{"compound": "otherwise H-terminated Si(001)-(2×1)", "system": "reaction SiH4(g) → SiH3* + H* (dissociative adsorption) at neighbouring atoms of two dimers in one row (bare Si and bare Si), 2.36 nm² cell", "method": "transition-state theory on HSE06-D3(BJ)//r2SCAN+rVV10", "remark": "r2SCAN+rVV10 missed its lab check on barriers; the saddle may be that of another motion", "log10(rate/s⁻¹) per free site from the gas at 1 Torr, 400 °C": 4.4, "log10(rate/s⁻¹) per free site from the gas at 1 Torr, 600 °C": 4.2, "log10(rate/s⁻¹) per free site from the gas at 1 Torr, 800 °C": 4.1, "log10(rate/s⁻¹) per free site from the gas at 1 Torr, 1000 °C": 4.1, "log10 of the surface reaction rate constant in s⁻¹, starting from the adsorbed state, at 400 °C": 10.4, "log10 of the surface reaction rate constant in s⁻¹, starting from the adsorbed state, at 600 °C": 10.7}